TaAs (space group I41md) | DFT (PBEsol) | c44: 88.75 GPa